Calculated properties

compound & space group & case & functional & remark & result \\
\hline
β-Si₃N₄ (101̄0) with surface densities of 4.5 nm⁻² for NH₂ and 4.5 nm⁻² for NH & - & surface Si atom (bonded to 3 N, and to O of the adsorbate; 1.8 Å below the adsorbate-free surface's top heavy atom) beside the adsorbed product of the step NH2* + HCOOH → O2CH* + NH3, coverage 0.76 per nm² & r²SCAN on r²SCAN+rVV10 geometries & the product may have lower forms & Q_Bader of Si (ground state) 3.11 e; Bader charge of Si with the core hole (hole charge included) 3.13 e \\
NbC & Fm-3m & interstitial Si & r2SCAN & - & QTAIM atomic charge q(Si) 2.54 e; magnetic moment on the Si atom 0 μ_B; relaxation volume ΔV_rel 16.6 Å³; closest Si-C contact 1.86 Å; closest Si-Nb contact 2.35 Å \\
hydroxylated monoclinic HfO2(-111), with 2.3 terminal OH and 2.3 bridging OH per nm² & - & Si atom (in C4H11O3Si; bonded to 3 O, and to 2 O of the surface) of the adsorbed product of the step O-Si(OEt)3* + H2O → O-Si(OH)(OEt)2* + EtOH (earlier: Si(OEt)4 binds at O-H and loses OEt as EtOH), coverage 0.76 per nm² & r²SCAN on r²SCAN+rVV10 geometries & the product may have lower forms & Q_Bader of Si (ground state) 3.20 e; Bader charge of Si with the core hole (hole charge included) 3.33 e; number of electrons gained by the adsorbate on core-hole formation from Bader analysis, which overestimates the charge transfer 0.43 \\
clean Si(100)-p(2×2) surface with asymmetric dimers & - & surface Si atom (bonded to 3 Si, and to Ti of the adsorbate; 0.4 Å below the adsorbate-free surface's top heavy atom) beside intact adsorbed TiI4, coverage 0.85 per nm² & r²SCAN on r²SCAN+rVV10 geometries & at best metastable, as a reacted form is lower; less sure, as electrons probably drifted into a level that the hole pulls down & Bader charge of Si with the core hole (hole charge included) -1.33 e \\
clean anatase TiO₂(101) & - & Si atom (bonded to H and 3 N) of intact adsorbed SiH(NMe2)3, coverage 0.86 per nm² & r²SCAN on r²SCAN+rVV10 geometries & at best metastable, as a reacted form is lower & Q_Bader of Si (ground state) 2.93 e; Bader charge of Si with the core hole (hole charge included) 2.59 e; number of electrons gained by the adsorbate on core-hole formation from Bader analysis, which overestimates the charge transfer 0.16 \\
amorphous SiO₂ layer between (001)-oriented TiN electrodes with an additional 1.7 oxygen atoms per square nanometre & - & Si atom (bonded to 3 O at 1.61 to 1.71 Å and 1 Si at 2.46 Å; 1.5 Å from the defect's centre; 3.0 Å into the amorphous SiO2 from the electrode's outer plane) at an O vacancy (3.9 Å into the amorphous SiO2 from the electrode's outer plane) in a stack & r2SCAN & one small model of the interface & topological (Bader) charge of Si in the ground state 2.43 e; on-site electron population difference, core-hole state minus ground state, in bands within ~1 eV of EF 0.04 \\
4H-SiC & - & point defect Se_C, 4H polytype, charge +2, on the C site with 4 Si at 1.89 Å, atom: Si with 3 C at 1.83 Å and 1 Se at 2.26 Å, 2.3 Å from the defect & r2SCAN & - & QTAIM atomic charge of Si in the ground state 2.71 e; defect-induced change in the Bader charge on silicon -0.03 e \\
low quartz (SiO₂) & - & Kᵢ–Ga_Si center, charge 0 & r2SCAN & - & Q_Si (Bader, single atom at r = 4.0 Å from the defect centre) 3.25 e; Q_Si (Bader, single atom at r = 4.3 Å from the defect centre) 3.26 e \\